Calculated properties

Ba2SnTiO6 (P4/mmm), -3% biaxial strain in the (110) plane / DFT-PBEsol / volume: 12.9 Å³ per atom
Pt₃SeS₅, sheet, +2.25% biaxial strain in its plane / DFT-PBEsol / energy relative to the unstrained cell: 11.63 meV/atom / mean in-plane stress, positive in tension: 2.324 N/m
tetragonal ZrGa₃ (I4/mmm, no. 139) / DFT-PBE / energy of formation: -0.50 eV per atom
orthorhombic Bi₂TaSbO₈ (Pmmm, no. 47) / MACE-MPA-0 (machine-learned potential) / energy relative to the Immm order: -2.556 meV/atom